First-principles data

Crystal	System	Theory	Remark	Result
Si(100)(2×1)-Br, one Br atop each dimer atom	etch step (*Si)2(*SiBr)SiBr + Cl(g) → (*Si)2SiBrCl + *SiBr• (Cl• breaking the Si-Si dimer bond), 1.18 nm² cell	HSE06-D3(BJ)//r²SCAN+rVV10 with a ωB97M-V cluster correction	r2SCAN+rVV10 missed its lab check on barriers; a barrierless path may exist; semilocal DFT tends to lower or remove radicals' barriers; without the halogen atom's spin-orbit coupling	transition-state energy (relative to the separated reactants) 0.23 eV
a-SiC:H (42 at.% H, Si₄₀C₄₄H₆₀)	reaction Si-H + H2S → Si-SH + H2 of one molecule with one Si-H bond, at one 1.48 Å bond picked as typical, with the attacked Si bonded to 1 H, 1 C and 2 Si, and the leaving H to 1 Si	rev-vdW-DF2 on r²SCAN+rVV10 geometries	barely checked against measurements; the glass is a bond-switching model; probably about 0.2 eV too low, to judge by coupled cluster on molecules	transition-state energy (relative to the free gas and the empty glass) 2.30 eV; activation barrier (from the molecule's lowest state beside the bond) 2.19 eV
hydrogenated amorphous silicon carbon nitride (SiCN:H) with 21 at.% H (model composition Si₄₆N₃₂C₂₆H₂₈)	reaction Si-C + HCl → Si-Cl + H-C of one molecule with one Si-C bond, lowest found in a search over such bonds	r²SCAN+rVV10	barely checked against measurements; the glass is a bond-switching model; this glass's gap and easiest reactions may be those of defects; probably about 0.2 eV too low, to judge by coupled cluster on molecules; the molecule may have easier ways to react	transition-state energy (relative to the free gas and the empty glass) 0.44 eV
amorphous silicon oxycarbide with 9% C and no H (modelled as Si42C10O64)	reaction Si-C + HBr → Si-Br + H-C of one molecule with one Si-C bond, at one 1.85 Å bond picked as typical, with the attacked Si bonded to 3 O and 1 C, and the leaving C to 4 Si at angles of 106°, 114° and 122° to the bond	rev-vdW-DF2 on r²SCAN+rVV10 geometries	barely checked against measurements; the glass is a bond-switching model; probably about 0.2 eV too low, to judge by coupled cluster on molecules; the highest of 3 saddles; a higher saddle may lie on the way; the search may have missed a lower form	transition-state energy (relative to the free gas and the empty glass) 2.62 eV; activation barrier (from the molecule's lowest state beside the bond) 3.05 eV
SiOCN (amorphous, 11 at% H, model formula Si₄₀O₄₀N₁₈C₁₀H₁₄)	reaction Si-N + CH3OH → Si-OCH3 + H-N of one molecule with one Si-N bond, at one 1.72 Å bond picked for a low transition state, with the attacked Si bonded to 1 O and 3 N, and the leaving N to 1 H and 2 Si at angles of 116° and 116° to the bond	PBE0-D3(BJ) on r²SCAN+rVV10 geometries	barely checked against measurements; the glass is a bond-switching model; probably about 0.2 eV too low, to judge by coupled cluster on molecules; the attacked bond doesn't fully break	transition-state energy (relative to the free gas and the empty glass) 0.11 eV; activation barrier (from the molecule's lowest state beside the bond) 1.10 eV
monoclinic ZrO₂(-111) surface, hydroxylated to 2.3 terminal OH nm⁻² and 2.3 bridging OH nm⁻², with 2.3 H₂O nm⁻²	reaction O-H* + AlMe2(OiPr) → O-AlMe(OiPr)* + CH4 (first ligand exchange), 1.33 nm² cell	RPBE//r²SCAN+rVV10	r2SCAN+rVV10 missed its lab check on barriers	transition-state energy (relative to the separated reactants) 0.20 eV; reverse barrier (from the adsorbed products) 2.47 eV
amorphous As2Se3	reaction Se-Se + HF → Se-F + H-Se of one molecule with one Se-Se bond, mean over 3 typical bonds	r²SCAN+rVV10	barely checked against measurements; a learned potential made the glass; probably about 0.2 eV too low, to judge by coupled cluster on molecules; many such bonds gave no path; at some sites the attacked bond doesn't fully break	transition-state energy (relative to the free gas and the empty glass) 1.70 eV; activation barrier (from the molecule's lowest state beside the bond) 2.08 eV
amorphous Hf2Si2O5N2	reaction Hf-O + NH3 → Hf-NH2 + H-O of one molecule with one Hf-O bond, at one 2.33 Å bond picked as typical, with the attacked Hf bonded to 5 O and 2 N, and the leaving O to 1 Si and 2 Hf at angles of 87° and 108° to the bond	r²SCAN+rVV10	barely checked against measurements; a learned potential made the glass; other bonds change too; probably about 0.2 eV too low, to judge by coupled cluster on molecules; the search is unsure in glasses with a metal; the attacked bond doesn't fully break	transition-state energy (relative to the free gas and the empty glass) 1.56 eV
sp²-bonded a-BN	reaction B-N + HBr → B-Br + H-N of one molecule with one B-N bond, at one 1.44 Å bond picked as typical, with the attacked B bonded to 3 N, and the leaving N to 3 B at angles of 110° and 119° to the bond	PBE0-D3(BJ) on r²SCAN+rVV10 geometries	barely checked against measurements; the glass is a bond-switching model; probably about 0.2 eV too low, to judge by coupled cluster on molecules; the highest of 3 saddles	transition-state energy (relative to the free gas and the empty glass) 2.68 eV; activation barrier (from the molecule's lowest state beside the bond) 2.32 eV
OSG (SiCOH) with one methyl group per Si atom (modeled as Si₂₂C₂₂O₃₃H₆₆)	reaction Si-CH3 + CH3OH → Si-OCH3 + CH4 of one molecule with one Si-CH3 bond, at one 1.84 Å bond picked as typical, with the attacked Si bonded to 3 O and 1 C, and the leaving C to 3 H and 1 Si at angles of 110°, 111° and 113° to the bond	rev-vdW-DF2 on r²SCAN+rVV10 geometries	barely checked against measurements; the glass is a bond-switching model; probably about 0.2 eV too low, to judge by coupled cluster on molecules	transition-state energy (relative to the free gas and the empty glass) 1.91 eV; activation barrier (from the molecule's lowest state beside the bond) 2.04 eV
amorphous Si2N2O with 1.7 NH2, 3.4 OH and 3.4 NH per nm²	etch step (*NH)(*O)SiF2 + HF(g) + HF(g) → (*NH)SiF3 + *OH + HF(g) (HF breaking the Si-O back bond, with a second HF as the proton's relay; once the site has reacted with 1 HF), at the Si that starts bonded to F at 1.58, F at 1.60, O at 1.62 and N at 1.68 Å, whose 1.62 Å bond breaks, 1.18 nm² cell	rev-vdW-DF2//r²SCAN+rVV10	r2SCAN+rVV10 missed its lab check on barriers; a higher saddle may lie on the way; its edge-sharing tetrahedra may be unusually reactive; one patch of a glass that a learned potential made; one site of one small amorphous model; the saddle covers only a later part of the step; the surface is metastable, as it has a lower form	transition-state energy (relative to the separated reactants) 0.13 eV
glassy LaAlO₃	reaction Al-O + H2O → Al-OH + H-O of one molecule with one Al-O bond, mean over 3 typical bonds	r²SCAN on r²SCAN+rVV10 geometries	barely checked against measurements; a learned potential made the glass; probably about 0.2 eV too low, to judge by coupled cluster on molecules; the search is unsure in glasses with a metal; many such bonds gave no path; at some sites the attacked bond doesn't fully break	transition-state energy (relative to the free gas and the empty glass) 1.33 eV
amorphous SiBCN with 8% H (modelled as Si28B24N54C8H10)	reaction B-N + CH3OH → B-OCH3 + H-N of one molecule with one B-N bond, at one 1.43 Å bond picked as typical, with the attacked B bonded to 2 N and 1 C, and the leaving N to 2 B and 1 Si at angles of 107° and 120° to the bond	rev-vdW-DF2 on r²SCAN+rVV10 geometries	barely checked against measurements; the glass is a bond-switching model; other bonds change too; this glass's gap and easiest reactions may be those of defects; probably about 0.2 eV too low, to judge by coupled cluster on molecules; the highest of 2 saddles; the H passes by way of another atom; the attacked bond doesn't fully break	transition-state energy (relative to the free gas and the empty glass) 0.74 eV; activation barrier (from the molecule's lowest state beside the bond) 1.68 eV
amorphous carbon-doped silicon oxide (SiCOH) with a methyl/Si molar ratio of one third (represented by Si₃₀C₁₀O₅₅H₃₀)	reaction Si-CH3 + HBr → Si-Br + CH4 of one molecule with one Si-CH3 bond, at one 1.84 Å bond picked for a low transition state, with the attacked Si bonded to 3 O and 1 C, and the leaving C to 3 H and 1 Si at angles of 111°, 111° and 111° to the bond	rev-vdW-DF2 on r²SCAN+rVV10 geometries	barely checked against measurements; the glass is a bond-switching model; probably about 0.2 eV too low, to judge by coupled cluster on molecules	transition-state energy (relative to the free gas and the empty glass) 1.30 eV; activation barrier (from the molecule's lowest state beside the bond) 1.67 eV
Si₀.₅Ge₀.₅(100)-(2×1) surface, each dimer atom capped by one Cl	etch step (*Si)SiCl3 + Cl(g) → *Si• + SiCl4(g) (Cl• breaking the last Si-Si back bond; once the site has reacted with 2 Cl2), at a site where one Si atom starts bonded to Cl at 2.05, Cl at 2.06, Cl at 2.06, Si at 2.46 Å, 1.22 nm² cell	r²SCAN+rVV10	this method missed its lab check on barriers; includes the strain of a crowded layer; one random arrangement of the alloy; semilocal DFT tends to lower or remove radicals' barriers; without the halogen atom's spin-orbit coupling	transition-state energy (relative to the separated reactants) 0.02 eV
hydroxylated (101) surface of α-cristobalite SiO₂, 4.9 OH nm⁻², all single silanols	reaction O-AlMe2* + O3 → O-AlMe(OOOMe)* (oxidant's insertion; following O-H* + AlMe3 → O-AlMe2* + CH4; the grafted Al is bonded to one O and one OH of the surface), 1.63 nm² cell	HSE06-D3(BJ)//r²SCAN+rVV10	not checked against measurements; a barrierless path may exist; a lower path may exist; one determinant describes ozone poorly	transition-state energy (relative to the separated reactants) -0.63 eV; reverse barrier 2.59 eV
glassy HfSiO₄	reaction Hf-O + HBr → Hf-Br + H-O of one molecule with one Hf-O bond, at one 2.11 Å bond picked as typical, with the attacked Hf bonded to 6 O, and the leaving O to 1 Si and 2 Hf at angles of 92° and 135° to the bond	PBE0-D3(BJ) on r²SCAN+rVV10 geometries	barely checked against measurements; a learned potential made the glass; probably about 0.2 eV too low, to judge by coupled cluster on molecules; the search is unsure in glasses with a metal; the attacked bond doesn't fully break	transition-state energy (relative to the free gas and the empty glass) 1.47 eV
glassy Ta₂O₅	reaction Ta-O + CH3OH → Ta-OCH3 + H-O of one molecule with one Ta-O bond, at one 1.97 Å bond picked for a low transition state and for a low product, with the attacked Ta bonded to 6 O, and the leaving O to 2 Ta at an angle of 171° to the bond	rev-vdW-DF2 on r²SCAN+rVV10 geometries	barely checked against measurements; a learned potential made the glass; other bonds change too; probably about 0.2 eV too low, to judge by coupled cluster on molecules; the search is unsure in glasses with a metal; the attacked bond doesn't fully break	transition-state energy (relative to the free gas and the empty glass) 0.37 eV; activation barrier (from the molecule's lowest state beside the bond) 0.36 eV
glassy SrTiO₃	reaction Sr-O + NH3 → Sr-NH2 + H-O of one molecule with one Sr-O bond, at one 2.5 Å bond picked as typical, with the attacked Sr bonded to 8 O, and the leaving O to 1 Ti and 4 Sr at angles of 87°, 95°, 104° and 105° to the bond	r²SCAN on r²SCAN+rVV10 geometries	barely checked against measurements; a learned potential made the glass; other bonds change too; probably about 0.2 eV too low, to judge by coupled cluster on molecules; the search is unsure in glasses with a metal; the attacked bond doesn't fully break	transition-state energy (relative to the free gas and the empty glass) 2.06 eV